## MgHgZn₂S₄ (magnesium mercury zinc sulfide) (I-42m), in the unit cell of MgHgZn₂Se₄
r2SCAN results
mean nearest-neighbour distance: 2.504 Å
average nearest-neighbor distance at the 4-coordinate S site: 2.541 Å

## WO₃ (tungsten(VI) oxide) (Pbcm)
r2SCAN results
remark: doubtful: two programs disagree under PBEsol
mean nearest-neighbour distance: 1.796 Å